1. Ge2 La1 Rh4(100) surface (P42/mnm), t_film = 11.6 Å: DFT-r2SCAN average nearest-neighbor distance 2.515 Å, distance between the top and bottom atomic planes of the slab 11.24 Å, closest atom–atom distance 2.405 Å
2. Au2 K1 Rb3 Sb2 (Pm): DFT-HSE06 computed largest gap near EF 1.562 eV, computed electronic gap between occupied and empty levels 1.562 eV
3. Mo3 S4 Se4 Ti1 (P3m1): DFT (LDA) density of states within about 0.4 eV of the Fermi energy 0.163 states/eV per atom
4. Ga1 Ni1 V1(110) surface (I4mm), t_film = 3.8 Å: vdW-DF3-opt1 work function φ 4.68 eV
5. Ge3 N1 Zr5 (P63/mcm), Zr_{Ge}^0 defect, 36-atom supercell, referenced to the pure elements: PET-OMAD-S (machine-learned potential) formation energy 3.57 eV
6. Br2 Cl4 Cs2 S1(100) surface (I4/mmm), t_film = 11.1 Å: DFT-HSE06 computed smallest direct gap 3.013 eV
7. tetragonal CsSrCl3(100) surface, t_film = 7.8 Å: DFT-PBEsol computed smallest direct gap 4.983 eV
8. Al1 Mn1 Ru1 Ti1 (F-43m): DFT-r2SCAN (remark: doubtful) density of states within about 0.4 eV of the Fermi energy 0.802 states/eV per atom, spin polarization near the Fermi level -29.47 %, largest local magnetic moment (spin contribution) 3.568 Bohr magnetons
9. La2 P4 Rh3 Zn1 (P-4m2), Li_{Zn} defect, 1/4 substitution: r²SCAN+SOC substitution energy -0.93 eV
10. Ag13 Bi6 Mn2 O18 (R3m), near pair: DFT-r2SCAN (remark: doubtful: it includes the strain energy of another functional's geometry) binding energy Eb of the defect pair (negative for attraction) 0.939 eV
11. Ga1 Ge2 Sb1(110) surface (I-42d), t_film = 4.2 Å: r²SCAN+SOC (remark: doubtful: the gap is so narrow that the bands may be crossed or inverted) computed band-gap energy 0.11 eV
12. Bi2 Ni1(110) surface (Pa-3), t_film = 9.2 Å: DFT-r2SCAN density of states within about 0.4 eV of the Fermi energy 0.555 states/eV per atom